Computed values

Cu2Nb2O7 in C2
functional: CHGNet 0.3.0 (machine-learned potential)
remark: without LO-TO splitting
ω_max(Γ): 828 cm⁻¹

WMoSe2Te2 in #187, uniaxial strain ∥ [1-100]: +2.25%, transverse dimensions constant
functional: rVV10
remark: without LO-TO splitting
ω_max(Γ): 276 cm⁻¹